compound & case & theory & remark & result \\
\hline
hydroxylated wurtzite ZnO(0001) (5.6 bridging OH/nm²) & C atom (in C6H15InN; bonded to 3 H and N; one of 2 alike) of the adsorbed product of the step O-H* + InMe2(dmp) → O-InMe(dmp)* + CH4 (dmp = 3-dimethylaminopropyl), at a coverage of 0.92/nm² & PBEsol ΔSCF on r²SCAN+rVV10 geometries & its lab check passed, but had no case like this; the slab has an unscreened polarization field; the slab's own field lowers the top's lines by roughly 0.2 eV against the substrate's; the product may have lower forms & BE(C 1s) relative to E_vac of the surface prior to adsorption (single-line experimental calibration) 289.31 eV \\
Si₀.₅Ge₀.₅(100)-p(2×2) (clean, asymmetric-dimer model) & C atom (bonded to 2 H, O and C) of intact adsorbed EtOH, at a coverage of 0.82/nm² & r²SCAN ΔSCF on r²SCAN+rVV10 geometries & one random arrangement of the alloy; less sure, as electrons probably drifted into a level that the hole pulls down & BE(C 1s) relative to E_vac of the surface prior to adsorption (single-line experimental calibration) 292.14 eV \\
(101) surface of α-cristobalite SiO₂ with a single-silanol density of 4.9 nm⁻² & C atom (in C5H5MgO3; bonded to H, 2 C and Mg) of the adsorbed product of the step O-Mg(C5H5)* + O3 → O-Mg(C5H5O3)* (earlier: MgCp2 binds at O-H and loses Cp as CpH), at a coverage of 0.61/nm² & r²SCAN ΔSCF on r²SCAN+rVV10 geometries & its lab check passed, but had no case like this; the product may have lower forms & BE(C 1s) relative to E_vac of the surface prior to adsorption (single-line experimental calibration) 288.34 eV \\
hydroxylated m-HfO₂(-111) with 2.3 terminal OH, 2.3 bridging OH and 2.3 H₂O per nm² & C atom (in C4H12NSi; bonded to 3 H and C; one of 2 alike) of the adsorbed product of the step O-H* + SiH2(NEt2)2 → O-SiH2(NEt2)* + HNEt2, at a coverage of 0.76/nm² & PBEsol ΔSCF on r²SCAN+rVV10 geometries & its lab check passed, but had no case like this; the product may have lower forms & BE(C 1s) relative to E_vac of the surface prior to adsorption (single-line experimental calibration) 289.74 eV \\
germanium (100) surface in the 2×1 reconstruction with one chlorine atom bonded to each dimer atom & C atom (in C8H24HfN4; bonded to 3 H and N; C-N 1.48 Å; one of 2 alike) of reacted Hf(NMe2)4 (turned into C8H24ClHfN4 (with Cl from the slab, on Ge)), at a coverage of 0.78/nm² & HSE06 ΔSCF on r²SCAN+rVV10 geometries & its lab check passed, but had no case like this; other products may be lower & BE(C 1s) relative to E_vac of the surface prior to adsorption (single-line experimental calibration) 290.66 eV \\
adsorbate-free Y₂O₃(111) in the bixbyite structure & C atom (in C5HF6O2; bonded to H and 2 C) of reacted hexafluoroacetylacetone (enol) (split into C5HF6O2 (on Y) and H (on O)), at a coverage of 0.52/nm² & PBEsol ΔSCF on r²SCAN+rVV10 geometries & its lab check passed, but had no case like this; other products may be lower; less sure, as electrons probably drifted into a level that the hole pulls down & BE(C 1s) relative to E_vac of the surface prior to adsorption (single-line experimental calibration) 290.30 eV \\
adsorbate-free Ta(110) & C atom (bonded to 3 H and C) of intact adsorbed EtOH, at a coverage of 0.81/nm² & r²SCAN ΔSCF on r²SCAN+rVV10 geometries & at best metastable, as a reacted form is lower & binding energy of the C 1s photoemission line (zero at the Fermi level, calibrated using one measured line) 285.53 eV \\
adsorbate-free Rh(111) & C atom (in C2H6Si; bonded to 3 H and Si; one of 2 alike) of the adsorbed product of the step SiMe3* → SiMe2* + Me* (earlier: SiMe3(NMe2) dissociates at its bond to NMe2), at a coverage of 1.01/nm² & RPBE ΔSCF on r²SCAN+rVV10 geometries & its lab check passed, but had no case like this; the product may have lower forms & binding energy of the C 1s photoemission line (zero at the Fermi level, calibrated using one measured line) 283.62 eV \\